Computed values

## pyrite-type PtSb2 (space group Pa-3), (001) surface, 13.1 Å film
GGA-PBE results
ionization potential: 4.60 eV

## BaSeS3 (space group P21/m), (001) surface, 13.6 Å film
PBE+D3 results
ionization potential: 4.90 eV

## trigonal Hg<sub>2</sub>SeTe (space group P3m1), (11-20) facet, 8.8 Å film
HSEsol results
ionization potential: 5.69 eV

## orthorhombic zinc germanium nitride (space group Pna2<sub>1</sub>), (100) facet, 13.5 Å film
HSE06@PBE results
ionization potential: 6.38 eV

## rhombohedral Ge<sub>2</sub>TeSe (space group R3m), (11-20) facet, 10.1 Å film
GGA-PBE results
ionization potential: 4.87 eV

## GeSi2 (space group P3m1), (11-20) surface, 3.9 Å film, hydrogen-capped
HSE06@PBE results
ionization potential: 5.44 eV

## orthorhombic HfSnS<sub>4</sub> (space group Imma), (110) facet, 10.3 Å film
vdW-DF results
ionization potential: 6.13 eV

## α-TeI (space group P-1), sheet, 2 layers
LDA results
ionization potential: 5.28 eV

## monoclinic SnGe<sub>2</sub>O<sub>6</sub> (space group C2/c), (001) facet, 10.6 Å film
LAK results
ionization potential: 7.53 eV

## monoclinic chromium dibromide (CrBr<sub>2</sub>) (space group C2/m), two-dimensional crystal, 2 layers
PBE+D3(BJ) results
remark: not the ground state
ionization potential: 4.73 eV

## α-trititanium pentoxide, (001) facet, 4.9 Å film
r²SCAN results
ionization potential: 4.82 eV

## SnSSe (space group P3m1), sheet, 2 layers
LDA results
remark: doubtful
ionization potential: 6.48 eV